{"compound": "cubic Mg₃Ni₂₀P₆", "space_group": "Fm3̄m", "method": "r2SCAN meta-GGA", "spin polarisation of the current, negative for the minority spin [%]": 0.0, "lowest plasma frequency of any direction [eV]": 1.16, "highest plasma frequency of any direction [eV]": 1.16, "resistivity times mean free path [10⁻¹⁶ Ω m²]": 79.8, "resistivity times mean free path, along the best axis [10⁻¹⁶ Ω m²]": 79.8, "resistivity times mean free path, along the worst axis [10⁻¹⁶ Ω m²]": 79.8}
{"compound": "Pb2SeBr2", "space_group": "Pnma", "method": "r2SCAN+rVV10", "volume [Å³/atom]": 30.5}